First-principles data

the reaction ScI3* + Si* → ScI2* + SiI* on Sc/Si-terminated ScSi(010) (axes c < a < b) was studied in optB88-vdW//rev-vdW-DF2 (remark: the same calculation in rev-vdW-DF2 missed its lab check; no saddle, and the path may rise further), where its barrier along the proposed path, relative to the separately adsorbed reactants equals 1.73 eV. Within optB88-vdW//rev-vdW-DF2, the reaction of adsorbed HCl with adsorbed O to give adsorbed OH and adsorbed Cl on the (110) surface of RhAl terminated by both Al and Rh (remark: the same calculation in rev-vdW-DF2 missed its lab check; no saddle, as the path falls straight to the products; the top lies below the separated reactants or products) is found to have a barrier along the proposed path, relative to the separately adsorbed reactants of -0.08 eV.